First-principles data

Compound, Symmetry, Case, Method, Result
AuCs, "Pm-3m, cubic", at a pressure of 1.5 GPa, PBEsol on HSE06 bands + spin-orbit coupling, μp at 300 K (isotropic average) 876.1 cm2/V·s
AlCaSiH, "P3m1, trigonal", (0001)-plane biaxial strain: -1%, PBEsol on HSE06 bands + spin-orbit coupling, μp at 300 K (isotropic average) 346.7 cm2/V·s; hole mobility at 300 K averaged over directions in the strained plane 400.4 cm2/V·s; hole mobility perpendicular to the strained plane at 300 K 239.3 cm2/V·s